Calculations on a freestanding sheet of NbSSe with RPBE (remark: doubtful) yield a work function of 5.72 eV.
With PBEsol, we obtain for a neutral vacant N site (VN) (site 2 of 6) in ordered Ga<sub>0.5</sub>Al<sub>0.5</sub>N (Cm) (24-atom simulation cell, with respect to the elemental phases) a formation energy of 3.73 eV.
With HSEsol, we obtain for B substituting for Si (BSi) (site 2 of 2) in SnSi<sub>2</sub>N<sub>4</sub> (P2<sub>1</sub>/m) (1-in-8 replacement) a calculated widest gap near the Fermi level of 2.600 eV, a calculated gap between filled and empty levels of 0.000 eV, a net spin moment of the cell of 1 μB and a largest spin moment on one atom of 0.319 μB.
With PET-MAD-S 1.6 (machine-learned potential), we obtain for the (100) facet of B19 WIr (13.3 Å thick) a surface energy of 2.89 J/m2.